Computed values

KBaSnBiO₆ in #216, at p = 12 GPa / HSE06 / calculated minimum vertical band gap 0.230 eV
ScInGa₂O₆ in #146, (0001) in-plane biaxial strain of +0.75% / HSEsol / calculated minimum vertical band gap 4.448 eV
cubic perovskite BaZrO₃, initial structure: R3m / HSE06@PBE / calculated minimum vertical band gap 5.232 eV; vs experiment: smallest direct gap = 5.3 eV (cubic perovskite, Γ-Γ)
Bi₂GaInO₆ in #187 / HSE06@PBE / calculated minimum vertical band gap 3.130 eV
KLiO in F-43m / GW (G0W0 from PBEsol) / calculated minimum vertical band gap 4.057 eV
Ga5AlN6 in Cm / LDA / calculated minimum vertical band gap 2.062 eV
Ba₂AgInO₄ in #123 / PBE / calculated minimum vertical band gap 1.462 eV
ordered Sc₀.₅Ga₀.₅N in #166, (0001) in-plane biaxial strain of -0.5% / LAK / calculated minimum vertical band gap 3.578 eV
In3Ga2AlP6 in Cm / HSEsol / calculated minimum vertical band gap 1.541 eV
ordered Hg₀.₅Zn₀.₅S in #164 / HSE06 / calculated minimum vertical band gap 1.517 eV
cubic In₂Ge₂O₇ / HSE06@PBE / calculated minimum vertical band gap 3.080 eV; vs experiment: In2Ge2O7 (C2/m): band gap = 4.43 eV
layered α-LiAlO₂, (0001) in-plane biaxial strain of +2.4% / GW (G0W0 from PBEsol) / calculated minimum vertical band gap 8.624 eV